Simulation summary

Task: estimate the HISS result for C_i near the SiO2/4H-SiC(1-100) interface (host: amorphous SiO2, depth from interface 1: 5.7 Å, coordination at charge +2: 1 O + 1 Si, at charge -2: 1 O + 2 Si) (remark: one site in one model; one charge is only metastable; includes a wider rearrangement of the stack; the same calculation in HSE06 missed its lab check).
Answer: transition level above valence band of 4H-SiC (0/-1) 3.96 eV